First-principles data

Formula & System & Method & Remark & Transition-state energy referenced to the reactants at infinite separation [eV] & E_TS − E_IS, with the adsorbed state as initial state (IS) [eV] & Change in transition-state energy due to the inhibitor (inhibited − uninhibited, most favorable site on each) [eV] & Reaction energy from the separated reactants to the adsorbed products [eV] & Reaction energy between isolated reactants and isolated products [eV] \\
\hline
a-SiO2 slab with 4.1 surface OH per nm² & reaction O-H* + Hf(MeCp)2Me2 → O-Hf(MeCp)2Me* + CH4 (Hf(MeCp)2Me2 = dimethylbis(methylcyclopentadienyl)hafnium) at a full inhibitor layer of (dimethylamino)trimethylsilane (bound by SiMe3(NMe2) + H* → SiC3H9* + C2H7N; 2.8 per nm²), less one molecule per cell,, surface cell area 1.45 nm² & ωB97M-V//r2SCAN+rVV10 & not checked against measurements; one patch of a glass that a learned potential made; the slab has a lower form & 0.29 & 1.23 & 0.75 & -1.60 & -2.05 \\